Simulation summary

Sc-Fe compound ScFe12 (Immm, #71) by vdW-DF2 => electronic DOS in a window of about ±0.4 eV centered on the Fermi energy 1.334 states/eV per atom, spin polarisation near the Fermi level 4.69 %, maximum atom-resolved spin moment 2.411 μ_B
SbVS4 (C2/m, #12), atomically thin sheet, 1 layer by r2SCAN+rVV10 => electronic DOS in a window of about ±0.2 eV centered on the Fermi energy 0.320 states/eV per atom, spin polarisation near the Fermi level 80.45 %, maximum atom-resolved spin moment 1.617 μ_B